GGA-PBEsol gives the (001) CrRh₂ surface [#141] (t_film = 11.3 Å) a work function φ of 4.97 eV.
HSE gives a neutral O-site vacancy (next to 4 Cd and 1 Sn) in Cd₄HfSnO₈ [#10] (relative to the pure elements, supercell of 28 atoms) (remark: doubtful: it includes the strain energy of another functional's geometry) an E_form of 3.67 eV.
rVV10 gives a neutral Cl vacancy in VCl3 [P-31m] (24-atom cell, V-rich) an E_form of 0.64 eV.
LDA gives a neutral Zn interstitial in ordered Hg₀.₄Zn₀.₆S₀.₆Se₀.₄ [#160] (cell size N_atoms = 40) a net spin magnetisation per cell of 0.000 μB and a largest on-site spin moment of 0.000 μB.
HSE predicts that a (110) film of PtAg₃Zn₄ (approximately 8 Å thick) (remark: doubtful) has a work function φ of 4.42 eV.
r²SCAN gives NiIn₂ [#70] a length of lattice vector a of 5.284 angstrom, a cell length b of 9.499 angstrom, a lattice constant c of 17.48 angstrom, a calculated density of 8.732 g/cm³, a mean distance to the closest neighbouring atom of 2.681 angstrom and a closest atom–atom distance of 2.652 angstrom.
GGA-PBEsol predicts that Ba2Al4Si3Ge [P-4m2] has a density of states N(E) averaged over approximately EF ± 0.4 eV of 0.349 states/eV per atom.
PET-OMAD-S (machine-learned potential) gives a Pb dopant on an In site in B2 RhIn (1/16 substitution) an energy of substitution of 1.24 eV.
r²SCAN gives ordered Zn₀.₂Cd₀.₈S₀.₄Te₀.₆ [#8] an average electron effective mass of 0.11 mₑ.
PET-OMat-S (machine-learned potential) predicts that Fe₄Pt₂Pd₃ [#12] has a mean atomic volume of 14.1 Å³/atom.
rVV10 gives a W dopant on a Mo site in TaMoS₃Te [#10] (1/4 substitution) an energy of substitution of 0.33 eV.
GGA-PBEsol predicts that BaMg₂Te₂S [#44] has an enthalpy of mixing ΔH_mix from the Immm end members BaMg₂S₃ and BaMg₂Te₃ of 32.78 meV atom⁻¹.